| Formula | Symmetry | Method | Result |
|---|---|---|---|
| ordered MgRuSn0.5Ge0.5 | P4mm | r²SCAN | mean Bader charge (Mg) 1.58 e; mean Bader charge (Ru) -1.00 e; mean Bader charge (Sn) -0.58 e; mean Bader charge (Ge) -0.57 e |
| LaRh5SbP2 | P4/mmm | r²SCAN | mean Bader charge (La) 1.60 e; mean Bader charge (Rh) -0.40 e; mean Bader charge (Sb) 0.63 e; mean Bader charge (P) -0.11 e |
| Ca2ScPt7Ge3 | I-4m2 | r²SCAN | mean Bader charge (Ca) 1.46 e; mean Bader charge (Sc) 1.74 e; mean Bader charge (Pt) -0.81 e; mean Bader charge (Ge) 0.35 e |
| ZrPd7Sn2 | I4/mmm | r²SCAN | mean Bader charge (Zr) 1.83 e; mean Bader charge (Pd) -0.47 e; mean Bader charge (Sn) 0.73 e |
| rock-salt yttrium nitride | Fm-3m | r²SCAN | mean Bader charge (Y) 1.97 e; mean Bader charge (N) -1.97 e |
| ScZr3Zn6 | P21/m | r²SCAN | mean Bader charge (Sc) 1.43 e; mean Bader charge (Zr) 1.12 e; mean Bader charge (Zn) -0.80 e |
| NaTiVF6 | C2/c | r2SCAN+U | mean Bader charge (Na) 0.92 e; mean Bader charge (Ti) 2.20 e; mean Bader charge (V) 1.62 e; mean Bader charge (F) -0.79 e |
| Ca6V2N6H | R-3 | r²SCAN | mean Bader charge (Ca) 1.46 e; mean Bader charge (V) 1.37 e; mean Bader charge (N) -1.78 e; mean Bader charge (H) -0.80 e |
| La5RhSi2 | Pnma | r²SCAN | mean Bader charge (La) 1.17 e; mean Bader charge (Rh) -1.97 e; mean Bader charge (Si) -1.93 e |
| La6ZnGa5 | Immm | r²SCAN | mean Bader charge (La) 1.20 e; mean Bader charge (Zn) -0.91 e; mean Bader charge (Ga) -1.26 e |
| lutetium calcium oxyborate | Cm | r²SCAN | mean Bader charge (Ca) 1.61 e; mean Bader charge (Lu) 2.24 e; mean Bader charge (B) 2.40 e; mean Bader charge (O) -1.59 e |
| PdCu7 | Fm-3m | r²SCAN | mean Bader charge (Pd) -0.43 e; mean Bader charge (Cu) 0.06 e |
| NbSBr | F-43m | r²SCAN | mean Bader charge (Nb) 1.53 e; mean Bader charge (S) -0.92 e; mean Bader charge (Br) -0.61 e |
| PuZrAs2 | R-3m | r²SCAN | mean Bader charge (Pu) 1.39 e; mean Bader charge (Zr) 1.74 e; mean Bader charge (As) -1.56 e |
| La2CuAu2 | C2/m | r²SCAN | mean Bader charge (La) 1.52 e; mean Bader charge (Cu) -0.39 e; mean Bader charge (Au) -1.32 e |
| ZrGaAl | Pnma | r²SCAN | mean Bader charge (Zr) 1.24 e; mean Bader charge (Ga) -2.08 e; mean Bader charge (Al) 0.83 e |
| La2IrAgZn4 | Amm2 | r²SCAN | mean Bader charge (La) 1.41 e; mean Bader charge (Ir) -1.45 e; mean Bader charge (Ag) -0.79 e; mean Bader charge (Zn) -0.14 e |
| Y2PdGe | Amm2 | r²SCAN | mean Bader charge (Y) 1.66 e; mean Bader charge (Pd) -1.66 e; mean Bader charge (Ge) -1.66 e |
| Mo3B2 | Immm | r²SCAN | mean Bader charge (Mo) 0.57 e; mean Bader charge (B) -0.86 e |
| ordered Mg2.5Zn2.5Rh | C2/m | r²SCAN | mean Bader charge (Mg) 1.54 e; mean Bader charge (Rh) -1.73 e; mean Bader charge (Zn) -0.85 e |
| Sr6Pd2Zn | P-31m | r²SCAN | mean Bader charge (Sr) 1.12 e; mean Bader charge (Pd) -2.12 e; mean Bader charge (Zn) -2.49 e |
| YIrGa2 | Cmcm | r²SCAN | mean Bader charge (Y) 1.73 e; mean Bader charge (Ir) -1.71 e; mean Bader charge (Ga) -0.01 e |
| CaRu2CP | Cmcm | r²SCAN | mean Bader charge (Ca) 1.43 e; mean Bader charge (Ru) 0.07 e; mean Bader charge (C) -0.99 e; mean Bader charge (P) -0.58 e |
| AgZn5Al4 | C2/m | r²SCAN | mean Bader charge (Ag) -0.89 e; mean Bader charge (Zn) -0.32 e; mean Bader charge (Al) 0.63 e |
| La3N2I3 | Cmcm | r2SCAN+rVV10 | mean Bader charge (La) 1.84 e; mean Bader charge (N) -1.69 e; mean Bader charge (I) -0.71 e |
| Zr2RhPt5 | Pbam | r²SCAN | mean Bader charge (Zr) 1.92 e; mean Bader charge (Rh) -0.38 e; mean Bader charge (Pt) -0.69 e |
| Mn3Al | I4/mmm | r²SCAN | mean Bader charge (Mn) -0.22 e; mean Bader charge (Al) 0.67 e |
| Tl3Bi3US8 | R-3m | r2SCAN+rVV10 | mean Bader charge (Tl) 0.63 e; mean Bader charge (Bi) 1.36 e; mean Bader charge (U) 2.10 e; mean Bader charge (S) -1.01 e |
| KFe(HPO3)2 | P63mc | r2SCAN+U | mean Bader charge (K) 0.90 e; mean Bader charge (Fe) 2.08 e; mean Bader charge (H) -0.58 e; mean Bader charge (P) 3.68 e; mean Bader charge (O) -1.53 e |
| ScPd2Bi | Fm-3m | r²SCAN | mean Bader charge (Sc) 1.61 e; mean Bader charge (Pd) -0.80 e; mean Bader charge (Bi) -0.02 e |
| Mg3Ag6Ga | P21/m | r²SCAN | mean Bader charge (Mg) 1.56 e; mean Bader charge (Ag) -0.79 e; mean Bader charge (Ga) 0.06 e |
| CmSiBO5 | P31 | r²SCAN | mean Bader charge (Cm) 2.26 e; mean Bader charge (Si) 3.31 e; mean Bader charge (B) 2.44 e; mean Bader charge (O) -1.60 e |